Simulation summary

r2SCAN+rVV10 gives P42/nmc tetragonal ZrO<sub>2</sub>, Al on 6.25% of cation sites, compensating O vacancies on 1.56% of O sites (epitaxial constraint: polar phase (111), biaxial strain 0%, orientation of lowest energy for this phase, 1 SQS, Zr<sub>30</sub>Al<sub>2</sub>O<sub>63</sub>) a crystallographic density of 5.877 g/cm3 and an effective frequency of the polar lattice vibrations of 223 cm^-1.
LAK on r2SCAN geometries gives an In atom (neighbours O at 2.14, 2.16, 2.18, 2.22 and 2.31 Å; nearest metal Ga at 3.11 Å; 2.08 Å from the defect) at an O vacancy (charge +1; the missing O was bonded to 2 In and 1 Zn; nearest metals In at 2.1 Å, In at 2.1 Å, Zn at 2.7 Å, Zn at 3.6 Å and Zn at 3.7 Å) in a-InGaZnO<sub>4</sub> at a low density of 5.53 g/cm³ (remark: not checked against measurements; a learned potential made the glass; it may ionize in a larger cell; the isotropic part lacks core polarization; this form is never the stable one in HSE06) a Fermi contact term for ¹¹⁵In of 1457 MHz, a principal hyperfine parameter A<sub>ii</sub> of ¹¹⁵In (smallest in magnitude) of 1414 MHz, a second-strongest principal hyperfine coupling to the indium-115 nucleus of 1416 MHz and an A<sub>max</sub>(¹¹⁵In) (hyperfine principal value of largest magnitude) of 1540 MHz.
r2SCAN+rVV10 gives Ba-alloyed SrTiO<sub>3</sub> perovskite with 3 Ba on the Sr sublattice per 4 formula units (lowest arrangement found, (110) film at 0% biaxial strain, space group Pm, pseudocubic axes a ≤ b) (remark: this method missed its lab check; for one orientation of the dopants; the cell is polar, so this may be a frozen ferroelectric's response; r2SCAN+rVV10 missed a lab check of how strain shifts anatase's soft mode; omits the quantum motion that keeps real SrTiO3 non-polar) a soft-mode frequency ω<sub>s</sub> in the a direction of 167 cm^-1, a soft-mode frequency along the b axis of 167 cm^-1, a soft-mode frequency (E ∥ c) of 169 cm^-1, a relative weight of the soft mode in the phonon part of the permittivity (E ∥ a) of 0.22, a soft-mode fraction of the ionic dielectric constant along b of 0.22 and a soft-mode dielectric strength normalised to the sum over all polar phonons (E ∥ c) of 0.29.
r2SCAN+rVV10 predicts that the reaction Al-O + NH3 → Al-NH2 + H-O of one molecule with one Al-O bond in non-crystalline Zr<sub>2</sub>Al<sub>2</sub>O<sub>7</sub> (at one 1.85 Å bond picked for a low transition state, with the attacked Al bonded to 5 O, and the leaving O to 1 Al and 3 Zr at angles of 91°, 101° and 110° to the bond, in the product) (remark: a learned potential made the glass; other bonds change too; the attacked bond doesn't fully break) has an Al···O separation of the attacked centre and the leaving atom of 1.94 Å, a separation between the Al under attack and the incoming molecule's N of 2.29 Å, an internuclear distance r from the transferred H to the N of the attacking molecule of 2.29 Å and an O(leaving)–H(transferred) distance of 0.98 Å.
HISS predicts that an interstitial H<sub>2</sub> molecule in 2:3:1 amorphous In-Ga-Zn oxide (ratio In:Ga:Zn) (mean of sites neighboring voids, ε<sub>F</sub> at the CBM, chemical potential set by H<sub>2</sub> gas) (remark: a learned potential made the glass; not checked against measurements) has a defect formation energy for undissociated H<sub>2</sub> at charge 0 of 0.21 eV.
harmonic transition-state theory on r2SCAN+rVV10//rev-vdW-DF2 predicts that the reaction of adsorbed Ti(CH<sub>3</sub>)F<sub>3</sub> with adsorbed H to give adsorbed TiF<sub>3</sub> and adsorbed CH<sub>4</sub> on Al-terminated γ-TiAl(110) (remark: the same calculation in rev-vdW-DF2 missed its lab check on barriers; the energy of spin polarization is rev-vdW-DF2's; a much lower path may exist; the slab's lower magnetic state isn't used) has a log10(k<sub>rev</sub>/s⁻¹) at 300 °C, per site at unit coverages of 4.6.
ωB97X-D3(BJ) predicts that the reactant complex of the gas-phase reaction MoO2Br2 + cyclo[NHSiH2NHSiH2] → MoO(cyclo[NSiH2NHSiH2])(OH)Br2 (singlet; second reactant: a molecular model of a silazane ring of two Si; surface modeled: silicon nitride) has a d(H–N) for the bond broken by the reaction of 1.01 Å, a hydrogen-nitrogen bond order from Mayer analysis for the bond that the reaction breaks of 0.91, a distance between the Mo and N atoms that become bonded in the reaction of 2.23 Å, a Mayer bond order (MBO) of the Mo–N bond created during the reaction of 0.46, a distance between the H and O atoms that become bonded in the reaction of 2.90 Å and a Mayer bond order (MBO) of the H–O bond created during the reaction of 0.00.
r2SCAN+rVV10 predicts that a Si<sub>Te</sub> center in t-Te has a closest silicon–tellurium distance, charge state 0 of 2.57 Å, an off-center distance of the Si dopant, charge state 0 of 0.50 Å, a closest silicon–tellurium distance, charge state -2 of 2.65 Å and an off-center distance of the Si dopant, charge state -2 of 0.09 Å.
optB88-vdW//r2SCAN+rVV10 predicts that MoO2Cl2 adsorbed on a full inhibitor layer of acetylacetone (enol) (bound by Hacac + OH* → C5H7O2* + H2O; 3.6 per nm²), less one molecule per cell, on amorphous Al2O3 with 7.2 OH per nm² (1.11 nm² cell) (remark: not checked against measurements; it binds more strongly between the inhibitors; one patch of a glass that a learned potential made; the slab has a lower form) has an adsorption energy of the intact molecule, negative when bound of -0.47 eV.
rev-vdW-DF2 predicts that CH3CH(CH2)NCHCNC adsorbed on Ni-terminated δ-Ni2Si(100) (axes b < a < c) (remark: this method missed its lab check) has a formation energy (gas-phase references: CH<sub>4</sub>, NH<sub>3</sub>, H<sub>2</sub>) of 7.76 eV.
r2SCAN predicts that the 102 O atoms in amorphous mixed oxide of indium, gallium and zinc in the atomic proportions 1:4:1 (quenched sample no. 2, free of defects) (remark: not checked against measurements; a learned potential made the glass) has an initial-state O 1s BE shift vs. the overall O mean, averaged over the 3 atoms with 2 In and 2 Ga nearest neighbors of 0.26 eV, an initial-state O 1s BE shift vs. the overall O mean, averaged over the 22 atoms with 1 In and 2 Ga nearest neighbors of -0.03 eV, an average initial-state O 1s binding energy shift of the 4 atoms coordinated by 1 In, 2 Ga and 1 Zn relative to the overall O average of -0.03 eV and an average initial-state O 1s binding energy shift of the 3 atoms coordinated by 1 In, 1 Ga and 2 Zn relative to the overall O average of 0.30 eV.
ωB97X-D3(BJ) predicts that gaseous SnH(CF3)⁺ (doublet, cation of: hydrido(trifluoromethyl)tin) has a Hirshfeld partial charge on tin of 0.88 e, a Hirshfeld partial charge on hydrogen of -0.01 e, a Hirshfeld charge on the CF₃ group of 0.13 e, a Hirshfeld spin density on Sn of 0.56, a Hirshfeld spin density on H of 0.09 and a Hirshfeld α − β electron population of the CF₃ ligand of 0.35.